First-principles data

When a surface Co atom (bonded to 9 Co, and to Pt of the adsorbate; 0.1 Å below the adsorbate-free surface's top heavy atom) beside reacted Pt(MeCp)Me3 (split into C7H10Pt (on Co) and 2 × CH3 (on Co)) on clean Co(0001) (adsorbate coverage of 1.19 per nm²) is calculated with PBEsol ΔSCF on r2SCAN+rVV10 geometries (remark: its lab check passed, but had no case like this; other products may be lower; about the mean of a spin-split line), the Co 2p3/2 core-level shift with respect to the substrate line is 0.00 eV.
When a surface Co atom (bonded to 7 Si, and to Si of the adsorbate; 0.4 Å below the adsorbate-free surface's top heavy atom) beside reacted SiCl4 (split into Cl2Si (on Co) and 2 × Cl (on Co and Si)) on (111)-oriented CoSi2 with a bare surface ending in the atomic planes Si, Co, Si (adsorbate coverage of 0.91 per nm²) is calculated with PBEsol ΔSCF on r2SCAN+rVV10 geometries (remark: its lab check passed, but had no case like this; other products may be lower), the Co 2p3/2 core-level shift with respect to the substrate line is 0.38 eV.